First-principles data

am-InGaZnO₄, O atom (bonded to 2 In and 1 Ga; 3.87 Å from the defect) at interstitial H (charge +1; as a hydroxyl; nearest metals Ga at 2.5 Å, Ga at 2.6 Å, In at 2.6 Å, Ga at 2.9 Å and Zn at 3.1 Å); r2SCAN meta-GGA (remark: such values missed their lab check; a learned potential made the glass); ¹⁷O QCC (C_Q) 5.86 MHz; quadrupole asymmetry parameter η 0.30
am-Ga₂O₃, O atom (bonded to 3 Ga; 3.96 Å from the defect) (the lower in coupling of 2 such) at an O vacancy (charge +2; the missing O was bonded to 3 Ga; nearest metals Ga at 1.7 Å, Ga at 2.0 Å, Ga at 2.0 Å, Ga at 3.0 Å and Ga at 3.5 Å); r2SCAN meta-GGA (remark: such values missed their lab check; a learned potential made the glass; includes a lasting rearrangement of the glass); ¹⁷O QCC (C_Q) 4.17 MHz; quadrupole asymmetry parameter η 0.53
amorphous In-Ga-Zn oxide (In:Ga:Zn = 4:2:3), O atom (bonded to 3 In and 1 Ga; 3.26 Å from the defect) at an O vacancy holding one H (charge +1; as H on metal; the missing O was bonded to 2 In and 2 Zn; nearest metals In at 2.0 Å, Zn at 2.2 Å, In at 2.3 Å, Zn at 2.6 Å and In at 3.4 Å); HSE06 on r2SCAN geometries (remark: such values missed their lab check; a learned potential made the glass); ¹⁷O QCC (C_Q) 2.98 MHz
amorphous gallium zinc oxide with an atomic Ga:Zn ratio of 1:5, O atom (bonded to 4 Zn at 1.90 to 2.03 Å), defect-free, melt-quenched sample 1; HSE06 on r2SCAN geometries (remark: such values missed their lab check; a learned potential made the glass; the sign means little, as η is near 1); ¹⁷O QCC (C_Q) -1.84 MHz
amorphous InGaZnO_x (In/Ga/Zn molar ratio 1/1/2), O atom (bonded to 2 In and 2 Zn at 1.91 to 2.30 Å), defect-free, melt-quenched sample 6; LAK on r2SCAN geometries (remark: such values missed their lab check; a learned potential made the glass); ¹⁷O QCC (C_Q) -1.88 MHz
amorphous InGaZnO_x (In/Ga/Zn molar ratio 10/1/1), O atom (bonded to 3 In and 1 Ga; 2.68 Å from the defect) at interstitial H (charge +1; as a hydroxyl; nearest metals In at 2.5 Å, In at 2.6 Å, In at 2.7 Å, In at 2.9 Å and In at 3.1 Å); r2SCAN meta-GGA (remark: such values missed their lab check; a learned potential made the glass; includes a lasting rearrangement of the glass); ¹⁷O QCC (C_Q) -2.18 MHz; quadrupole asymmetry parameter η 0.68
amorphous indium zinc oxide with an atomic In:Zn ratio of 1:3, O atom (bonded to 1 In and 3 Zn; 2.82 Å from the defect) at interstitial H (charge -1; as a hydroxyl; nearest metals In at 2.4 Å, Zn at 2.5 Å, Zn at 2.6 Å, Zn at 2.8 Å and Zn at 2.9 Å); LAK on r2SCAN geometries (remark: such values missed their lab check; a learned potential made the glass; it may ionize in a larger cell; metals trap two of the electrons, and in HSE06 such forms are almost never as stable as charge +1; includes a lasting rearrangement of the glass); ¹⁷O QCC (C_Q) 1.21 MHz
amorphous In-Ga-Zn oxide (In:Ga:Zn = 5:1:6), O atom (bonded to 2 In and 1 Zn; 2.61 Å from the defect) at interstitial H (charge +1; as a hydroxyl; nearest metals In at 2.5 Å, In at 2.7 Å, In at 2.7 Å, Zn at 2.8 Å and Zn at 3.0 Å); LAK on r2SCAN geometries (remark: such values missed their lab check; a learned potential made the glass); ¹⁷O QCC (C_Q) 3.99 MHz
amorphous In-Zn oxide (In:Zn = 1:1), O atom (bonded to 4 In; 3.05 Å from the defect) at interstitial H (charge -1; as a hydroxyl; nearest metals In at 2.6 Å, In at 2.6 Å, Zn at 2.7 Å, In at 2.7 Å and In at 2.9 Å); LAK on r2SCAN geometries (remark: such values missed their lab check; a learned potential made the glass; it may ionize in a larger cell; metals trap two of the electrons, and in HSE06 such forms are almost never as stable as charge +1; the sign means little, as η is near 1); ¹⁷O QCC (C_Q) -1.75 MHz
amorphous InGaZnO_x (In/Ga/Zn molar ratio 5/1/3), O atom (bonded to 3 In and 1 Zn at 1.99 to 2.31 Å), defect-free, melt-quenched sample 2; r2SCAN meta-GGA (remark: such values missed their lab check; a learned potential made the glass); ¹⁷O QCC (C_Q) 1.93 MHz; quadrupole asymmetry parameter η 0.40
amorphous InGaZnO_x (In/Ga/Zn molar ratio 3/1/2), O atom (bonded to 3 In and 1 Ga at 1.89 to 2.64 Å), defect-free, melt-quenched sample 5; LAK on r2SCAN geometries (remark: such values missed their lab check; a learned potential made the glass); ¹⁷O QCC (C_Q) 3.38 MHz
amorphous gallium zinc oxide with an atomic Ga:Zn ratio of 2:1, O atom (bonded to 2 Ga and 1 Zn; 3.95 Å from the defect) at an O vacancy holding one H (charge -1; as H on metal; the missing O was bonded to 2 Ga and 1 Zn; nearest metals Ga at 1.4 Å, Zn at 1.5 Å, Ga at 2.1 Å, Zn at 3.1 Å and Ga at 3.3 Å); LAK on r2SCAN geometries (remark: such values missed their lab check; a learned potential made the glass; metals trap two of the electrons, and in HSE06 such forms are almost never as stable as charge +1); ¹⁷O QCC (C_Q) 5.61 MHz